HSE06@PBE predicts that an atomically thin sheet of ordered As₂S₁.₅Te₁.₅ (ε_biax = -1.5% in plane) (remark: doubtful) has an ionization energy of 5.9 eV. PBEsol gives Co₂InMn (space group Fm-3m) a magnetization M of 1.1 Bohr magnetons per atom. DD-PBE0 predicts that C₅H₃I₂N (space group Fmm2) has a computed VBM–CBM gap of 4.9 eV. PBEsol predicts that Pb₃Se₂Te₂Zn (space group Pmm2) (at the lattice parameters of Hg₃ZnSe₂Te₂) has a computed VBM–CBM gap of 0.0 eV.